* Ti2GeO2, sheet, with the lattice vectors of V2GeO2: SCAN work function φ 5.52 eV
* Ge, sheet: PBE+D3(BJ) work function φ 4.70 eV
* NbTa3S8, sheet, in-plane strain: +3%, biaxial: LDA work function φ 6.28 eV
* WVSe4, sheet, in-plane strain: +1%, biaxial: PBEsol work function φ 5.39 eV
* ZrSnSe2Te2, sheet: PBEsol (remark: doubtful) work function φ 5.13 eV
* ZrTiPTe2, sheet: rev-vdW-DF2 work function φ 4.55 eV
* Ti2S2SeTe, sheet: HSE06 (remark: doubtful: this k-mesh is coarse for a metal) work function φ 4.73 eV
* SnMoS4, sheet: LDA work function φ 5.90 eV